compound; symmetry; case; theory; remark; result
GaAlNP; Pm; 1 + 1 superlattice; r2SCAN+D3(BJ); -; density of states within about 0.4 eV of the Fermi level 0.051 states/eV per atom
MgLi; P-3m1; 2 + 2 superlattice; PBEsol; -; density of states within about 0.4 eV of the Fermi level 0.462 states/eV per atom
SnRbCsCl6; F-43m; 1 + 1 superlattice; PBE; -; volume 33.2 Å³/atom
In2GaSb3; P3m1; -; PBE; -; calculated band gap 0.00 eV
PbCdK2PSb; Pm; 1 + 1 superlattice; PET-OMAD-S (machine-learned potential); -; bulk modulus 20 GPa
SnGeSTe; Pmc21; -; r2SCAN; -; hole mass (harmonic mean over directions) 0.189 m_e
SnSb2Se2Te2; -; freestanding sheet; PET-MAD-S 1.6+D3(BJ) (machine-learned potential); -; formation energy -0.19 eV/atom
NiWNb2Mo4; P4/nmm; 2 + 2 superlattice; PET-OMat-S (machine-learned potential); -; "shear modulus (Hill average) 75.09 GPa; Young's modulus (Hill average) 201.7 GPa"
Ni2Pt2Co; R3m; -; EAM (force field); -; "shear modulus (Hill average) 58.47 GPa; Young's modulus (Hill average) 159.6 GPa; elastic constant C11 295.3 GPa; elastic constant C12 163.9 GPa; elastic constant C13 140.0 GPa; elastic constant C33 293.1 GPa"
cadmium(II) bromide; -; freestanding sheet, two layers, parallel, Br over a deeper Br; HSE06; -; ionization energy 8.04 eV
Ni2PdFe; Pmm2; -; PBEsol; -; formation energy -0.05 eV/atom
NiPdCo; P3m1; -; r2SCAN; doubtful: it includes the strain energy of another functional's geometry; formation energy 0.08 eV/atom
MgCdSeS; Pc; 2 + 2 superlattice; PET-OMAD-S (machine-learned potential); -; bulk modulus 53 GPa
InAlGa2As2Sb2; Pm; 2 + 2 superlattice; PBEsol; -; formation energy -0.19 eV/atom
ZnPbHg2S2Te2; P3m1; 1 + 1 superlattice; PBE+D3; doubtful: the gap is so narrow that the bands may be inverted; hole mass (harmonic mean over directions) 0.383 m_e
cubic perovskite barium germanate; -; -; PBE; -; volume 12.9 Å³/atom